DFT results

At the WC level, tantalum boride (TaB<sub>2</sub>) [Pmmn] shows a density of states within about 0.2 eV of the Fermi energy of 0.482 states/eV per atom.
According to PET-OMAD-S (machine-learned potential), zinc platinum gallium silicide (Zn<sub>4</sub>Pt<sub>2</sub>GaSi) [P-6m2] has a bulk modulus of 132 GPa.